| crystal | symmetry | case | method | remark | result |
|---|---|---|---|---|---|
| rutile tin dioxide | - | zinc substitutional on tin (ZnSn), spin-polarized, total moment 1 μB at charge state -1 and 0 μB at charge state -2 | DD-r2SCAN + one-dimensional multiphonon theory with HSE06 coupling | the carrier changes its orbital on the way; other routes probably dominate; depends on where the coupling is taken; such values missed their lab check badly, and real capture can be far faster | electron capture cross section by direct multiphonon emission at 300 K for the defect in charge state -1 4.8e-22 cm² |
| Langmuir–Hinshelwood step MoCl4* + H* → MoCl3* + HCl* on the (321) surface of Mo precovered with 10.8 H per nm² | - | slab area 1.11 × 10⁻¹⁴ cm² per cell | harmonic transition-state theory on r2SCAN+rVV10//rev-vdW-DF2 | the same calculation in rev-vdW-DF2 missed its lab check on clean surfaces' barriers; an adsorbed state may be short-lived; it may split as it lands; the layer rearranges into a higher form than its reference, and a lower one may exist; only an estimate, as no saddle converged; may be too fast, as any rise to the separated fragments isn't counted | lg(kf/s⁻¹) at 200 °C, site-normalised, unit coverages -9.4; lg(kf/s⁻¹) at 300 °C, site-normalised, unit coverages -5.2; lg(kf/s⁻¹) at 400 °C, site-normalised, unit coverages -2.2 |
| Si(111) surface with each topmost Si atom bonded to one H atom | - | etch step (*Si)3Si(CH3) + HF(g) → (*Si)2SiF(CH3) + *SiH (HF breaking the Si-Si back bond), simulation box with 1.15 nm² in-plane area | HSE06-D3(BJ)//r2SCAN+rVV10 with a ωB97M-V cluster correction | r2SCAN+rVV10 missed its lab check on barriers; a lower path may exist | activation energy Ea with respect to the adsorbed reactant state 2.19 eV; relative TS energy (separated reactants = 0) 2.06 eV; reverse barrier 2.29 eV |
| beta-Ga2O3 | C2/m | Al on Ga's site next to Fe on Ga's site, charge +1, spin 2, on the Ga site with 6 O at a mean 2.00 Å and the Ga site with 6 O at a mean 2.00 Å, about C1 symmetry, nucleus: Ga with 4 O at 1.82 to 1.90 Å, 3.29 Å from the atom with the most spin | r2SCAN on HSE06 geometries | the ground state is unsure | CQ(⁶⁹Ga) 20.3 MHz; spin density integrated over the atom's Voronoi cell 0.006 electrons |
| hydroxylated α-cristobalite SiO2(101) (single silanols, 4.9 OH/nm²) | - | band of the O-H stretch of hydrogen-bonded OH bonded to Si (2 modes per cell) at the reacting site before the step Hf-O-H* + TiCl4 → Hf-O-TiCl3* + HCl (earlier: HfCl4 binds at O-H and loses Cl as HCl, then H2O replaces the grafted group's Cl with OH, releasing HCl (three times)), computational cell 1.6 nm² in area | DFT (PBEsol) | - | d_avg of the bonds involved in the stretching mode 1.004 Å |
| an O vacancy with added Cl near the interface of amorphous La2O3 on amorphous SiO2 | - | 1.8 Å into the amorphous La2O3 from interface 1 | HSE06 hybrid DFT | one site in one model | net spin moment, q = 0 1 μB; d(Cl–La), shortest bond of the Cl atom, q = 0 2.959 Å; partial charge of the chlorine atom from intrinsic atomic orbitals, charge state 0 -0.30 e; largest atomic Hirshfeld spin population, on La, charge state 0 0.31 μB |
| amorphous InGaZnO4 | - | O atom (bonded to 1 In, 1 Ga and 2 Zn; 3.46 Å from the defect) at an O vacancy holding one H (charge -1; as H on metal; the missing O was bonded to 2 In and 1 Zn; nearest metals In at 1.8 Å, In at 1.9 Å, Zn at 2.2 Å, Ga at 2.8 Å and Ga at 3.0 Å) | HSE06 on r2SCAN geometries | such values missed their lab check; a learned potential made the glass; the structure isn't a minimum in HSE06; it may ionize in a larger cell; metals trap two of the electrons, and in HSE06 such forms are almost never as stable as charge +1 | ¹⁷O quadrupole coupling C_Q (eQV_zz/h) 2.70 MHz |
| bare Rh(111) | - | ordered monolayer of the thiol C2H6S (R-SH → RS* + ½ H2, R = ethyl), 4.6 molecules per nm², 2 per cell | rev-vdW-DF2 | this kind of calculation missed its lab check | film thickness from the topmost atom of the uncoated substrate to the topmost atom of the monolayer, ignoring hydrogen 4.1 Å |
| F-43m GaP host with thallium incorporated at 3.12% of the gallium lattice positions (7.7×10²⁰ cm⁻³) | - | without spin-orbit coupling, periodic arrangement of neutral dopant atoms, undoped bulk r2SCAN cell dimensions | HSE06 on r2SCAN geometries | not checked against measurements | Ec(L) − E_CBM in the undoped host 0.240 eV; doping-induced shift of the L valley relative to the conduction band edge -0.011 eV; Γ-valley energy relative to the conduction band minimum in the undoped host 0.508 eV; doping shift ΔEΓ − ΔEc of the CB valley at Γ relative to the band edge -0.028 eV |
| hafnium oxide (HfO2) | Pca21 | scandium–scandium defect pair (ScHf–ScHf), ground-state configuration in each charge state | HSE06 hybrid DFT | the pair may not be bound; its two charges lie on unlike sites or axes; not checked against measurements | ε(0/-2) − E_VBM at ΔV/V = -1.5% (hydrostatic) 1.320 eV; ε(0/-2) − E_VBM at ΔV/V = +1.5% (hydrostatic) 1.349 eV; (0/-2) charge transition level above the VBM at -2% biaxial strain in the (001) plane 1.336 eV; (0/-2) charge transition level above the VBM at +2% biaxial strain in the (001) plane 1.318 eV; (0/-2) charge transition level above the VBM at -1% strain under uniaxial stress along [100] 1.338 eV; (0/-2) charge transition level above the VBM at +1% strain under uniaxial stress along [100] 1.328 eV |
| a 2-atom Fe cluster on monolayer 1T-SnS2 | - | lowest form found, including any reaction with the surface | r2SCAN+rVV10 | this method missed its lab check; an atom lies within the surface; it reacts with the surface, and a lower structure may well be missing; its magnetic state differs between methods | cluster binding energy per atom vs. separated adatoms on the surface (positive = bound) 0.19 eV; formation energy per atom relative to the bulk metal 1.00 eV; energy released per atom on forming the adsorbed cluster from free gas-phase atoms (positive if exothermic) 3.89 eV |
| gas-phase protolysis Ni(Me-amd)2 + HCOOH → Ni(Me-amd)(HCOO) + HMe-amd | - | HMe-amd: N,N'-dimethylacetamidine, Me-amd: N,N'-dimethylacetamidinate | PW6B95-D3(BJ)//ωB97X-D3(BJ) | the same calculation in ωB97M-V missed its lab check on transition metals' reaction enthalpies; spin-contaminated | ΔHr(T = 298 K) -17.2 kJ mol⁻¹ |
| amorphous multicomponent oxide with In, Ga and Zn cations in a mole ratio of 1:3:2 | - | Ga atom (neighbours O at 1.84, 1.87, 1.89 and 2.09 Å; H at 1.77 Å; nearest metal Zn at 2.93 Å; 1.77 Å from the defect) at interstitial H (charge -1; as H on metal; nearest metals Ga at 1.8 Å, In at 1.9 Å, Ga at 3.1 Å, Ga at 3.3 Å and Ga at 3.3 Å) | LAK ΔSCF on r2SCAN geometries | not checked against measurements; a learned potential made the glass; usually not the lowest form at this charge; includes a lasting rearrangement of the glass; without the cell's charged background, about 0.2 eV higher per unit of positive charge | Ga 2p BE shift vs. mean Ga BE of the defect-free film 0.02 eV |
| free-standing (001) slab of monoclinic (P21/c) Hf0.5Zr0.5O2 with 6 cation layers | - | alternating Hf/Zr layers, coverage of 3 H2O per 27 Å² surface cell on each side | r2SCAN+rVV10 | not checked against measurements; some molecules are loosely bound and turn easily; sensitive to the arrangement of H | atoms-in-molecules (AIM) charge averaged over H2O species bonded to 1 cation on the face with the lower-lying vacuum level -0.03 e |
| gas-phase proton-transfer reaction Ga(CH3)(NH2)2 + NH3 → Ga(NH2)3 + CH4 | - | - | transition-state theory with Eckart tunneling on PBE0-D3(BJ)//ωB97X-D3(BJ) | the same calculation in ωB97M-V missed its lab check on rates | log₁₀[k∞(100 °C)/(cm³ molec⁻¹ s⁻¹)] -26.7; log₁₀[k∞(200 °C)/(cm³ molec⁻¹ s⁻¹)] -24.1; log₁₀[k∞(300 °C)/(cm³ molec⁻¹ s⁻¹)] -22.3; log₁₀[k∞(400 °C)/(cm³ molec⁻¹ s⁻¹)] -20.9 |
| clean Pt(111) | - | S atom (bonded to H and C, and to Pt of the surface) of intact adsorbed EtSH, θ = 0.94 nm⁻² | r2SCAN ΔSCF on r2SCAN+rVV10 geometries | not checked against measurements | core-level S 2p3/2 binding-energy shift (relative to S bonded to H and C in gaseous EtSH, after adding the adsorbate-free surface's work function) 0.10 eV; initial-state part of the S 2p3/2 shift (relative to S bonded to H and C in gaseous EtSH, after adding the adsorbate-free surface's work function) 3.28 eV; final-state (screening) part of the S 2p3/2 shift (relative to S bonded to H and C in gaseous EtSH, after adding the adsorbate-free surface's work function) -3.18 eV |